{"compound": "C₆H₄BCl₃N₂Se", "space_group": "No. 12", "method": "r²SCAN+rVV10", "hole mass (along b) [m_e]": 1.1, "hole mass (at 10° from the normal to the ab plane) [m_e]": 15, "hole mass (at 10° from a) [m_e]": 25}
{"compound": "Bi₂CuFeO₆", "space_group": "No. 146", "method": "r²SCAN+U", "hole mass (in the ab plane) [m_e]": 1.1, "hole mass (along c) [m_e]": 1.6}
{"compound": "CdIrBr6", "space_group": "C2/m", "method": "r²SCAN+rVV10", "hole mass (at 17° from c) [m_e]": 4.8, "hole mass (along b) [m_e]": 8.0, "hole mass (at 17° from the normal to the bc plane) [m_e]": 9.0}
{"compound": "Mg₃₀NiAlO₃₂", "space_group": "No. 123", "method": "r²SCAN+U", "hole mass (along c) [m_e]": 17}
{"compound": "Sr₄FeSbO₈", "space_group": "No. 65", "method": "r²SCAN+U", "hole mass (along b) [m_e]": 5.9, "hole mass (along a) [m_e]": 6.2, "hole mass (along c) [m_e]": 8.7}
{"compound": "BaSi₇P₁₀", "space_group": "No. 1", "method": "DFT (r2SCAN)", "hole mass (at 34° from c) [m_e]": 0.75, "hole mass (at 10° from the normal to the bc plane) [m_e]": 1.4, "hole mass (at 35° from the normal to the ac plane) [m_e]": 5.5}
{"compound": "RbTl2F3", "space_group": "Pmc21", "method": "r²SCAN+rVV10", "hole mass (along a) [m_e]": 1.3, "hole mass (along c) [m_e]": 1.6, "hole mass (along b) [m_e]": 6.7}
{"compound": "Sr(ClO2)2", "space_group": "Ccce", "method": "r²SCAN+rVV10", "hole mass (along a) [m_e]": 2.0, "hole mass (along b) [m_e]": 2.8, "hole mass (along c) [m_e]": 8.8}
{"compound": "BaGe2O2N2", "space_group": "Pbcn", "method": "DFT (r2SCAN)", "hole mass (along c) [m_e]": 1.5, "hole mass (along a) [m_e]": 1.8, "hole mass (along b) [m_e]": 3.0}
{"compound": "FeSb₃(PO₄)₆", "space_group": "No. 146", "method": "r²SCAN+U", "hole mass (in the ab plane) [m_e]": 28, "hole mass (along c) [m_e]": 17}
{"compound": "BaAg₂CuF₆", "space_group": "No. 14", "method": "DFT (r2SCAN)", "hole mass (along b) [m_e]": 3.0, "hole mass (at 6° from a) [m_e]": 13, "hole mass (at 6° from the normal to the ab plane) [m_e]": 26}
{"compound": "PbPu2O6", "space_group": "C2/m", "method": "DFT (r2SCAN)", "hole mass (along b) [m_e]": 7.8, "hole mass (at 12° from the normal to the ab plane) [m_e]": 9.8}